Calculated properties

[r²SCAN+rVV10] Ag2ScCl7 (C2/c): mean atomic volume = 24.5 Å³/atom